Calculated properties

[HSE06+D3] Al1 Ga6 In1 Se4 Te4 (No. 1): energy of mixing from InGa3Te2Se2 and AlGa3Te2Se2 in the Cm structure = -0.155 meV/atom